- Ni₉KGe₄ (I4/mcm, #140): RPBE RPBE-calculated hydrogen adsorption energy ΔE_H* -0.76 eV
- BeZnMg₂Te₄ (Pmn2₁, #31): r²SCAN+rVV10 density ρ 4.51 g cm⁻³, energy relative to competing phases 35 meV per atom, E_coh 3.12 eV atom⁻¹
- Be₃ZnTe₄ (P6₃mc, #186): HSE06 with spin-orbit coupling calculated VBM–CBM gap 2.16 eV
- Nowotny–Juza ZnLiAs: r2SCAN density ρ 4.75 g cm⁻³, energy relative to competing phases -124 meV per atom, E_coh 2.59 eV atom⁻¹; vs experiment: density 4.58 g/cm³ (zincblende)
- SrGeO₃ (P1̄, #2), Hᵢ center: the study of a defect (r²SCAN, against HSE06's band edges, with one trapped carrier's self-interaction removed) E_f(defect) at E_F = (E_V + E_C)/2 for the most favorable chemical potentials 0.03 eV
- MgCsSiTe₃ (P3̄1m, #162): r²SCAN with spin-orbit coupling Rashba character of the spin texture around the conduction band minimum in r²SCAN 0.00 %, valley splitting at the valence band maximum (r2SCAN) 0.000 meV
- PbBi22TcAs8Se24 (P1): r²SCAN+rVV10 density ρ 7.42 g cm⁻³, E_coh 3.03 eV atom⁻¹
- Pa₃SmNd₂O₁₂ (Imma, #74): r2SCAN K_0 205 GPa